TlAgMoCl6 [P21] was studied in r²SCAN+U+rVV10, where its magnetic moment per atom equals 0.22 μB/atom.
Within HSE06, Na₂SrPuSe₄ [#10] is found to have a calculated band gap of 1.09 eV.